Compound  Symmetry  System  Theory  Remark  Formation energy per atom [eV atom⁻¹]
Ta3TiRu4  Im-3m, #229  -  DFT (PBEsol)  -  -0.4
GdNiO3  R-3c, #167  -  hybrid DFT (HSE06)  -  -2.3
ScNi2Ge2  I4/mmm, #139  -  DFT (PBEsol)  -  -0.6
HfZr2Ti2N5  I4mm, #107  -  SevenNet-l3i5 (machine-learned potential)  -  -1.7
IrRh2CoAl4  R-3m, #166  -  SevenNet-0 (machine-learned potential)  -  -0.9
K2MoOF5  I4mm, #107  -  DFT-LDA  doubtful: it includes the strain energy of another functional's geometry  -2.9
Rh4AlGa3Ge2  Cm  -  PET-OMat-S (machine-learned potential)  -  -0.5
TiP2O6F2  P-3, #147  2D form, number of layers: 1  SevenNet-l3i5+D3(BJ) (machine-learned potential)  -  -2.6
Nb4W3Mo2  P-3m1, #164  -  hybrid DFT (HSE06)  doubtful: it includes the strain energy of another functional's geometry  -0.1
TiPt4Se5Te5  P3m1  -  r2SCAN+D3(BJ)  doubtful: it includes the strain energy of another functional's geometry  -0.5
BaZn2AlGe  I4mm, #107  -  OFR2  doubtful: it includes the strain energy of another functional's geometry  -0.4
RuPSe  P2_1/c, #14  -  MS1  doubtful: it includes the strain energy of another functional's geometry  -0.4